Calculated properties

| crystal | space group | system | functional | remark | work function φ [eV] |
|---|---|---|---|---|---|
| ordered Sc0.8In0.2N(100) slab | C2/m | 4.6 Å film | PBE | - | 3.3 |
| MoCrC2 | P-3m1 | (10-10) surface, 9.7 Å film | rev-vdW-DF2 | doubtful | 4.8 |
| HfZrSi2 | - | (001) film, about 12 Å thick (on the ordered crystal's own axes), with Ti for the outermost Zr | PBE | - | 3.5 |
| WTa(010) slab | Cmmm | 9.2 Å film | PBE | - | 4.8 |
| CoICl | - | sheet | PBE | - | 5.0 |
| MoNbS4 | - | Bi_Mo defect in a sheet, under -1% of biaxial strain in its plane, 16.7% Bi | PBE | - | 5.9 |
| PdTiSi2(010) slab | P21/m | 3.5 Å film | PBE | - | 4.6 |
| TiSi2 | - | (001) film, about 7 Å thick, with V for the outermost Si | PBEsol | - | 4.4 |
| Pd2CaAs2 | - | slab cut parallel to the (100) plane, about 9 Å thick (on the ordered crystal's own axes), with Sb for the outermost As | r2SCAN | - | 4.3 |
| ReTiSi(10-10) slab | P-62m | 19.5 Å film | r2SCAN | - | 4.6 |
| PtNi(11-20) slab | P-6m2 | 9.4 Å film | AM05 | - | 4.7 |
| PtPdAsI | R3m | two-dimensional structure, 1 layer | PBE+D3(BJ) | doubtful | 4.7 |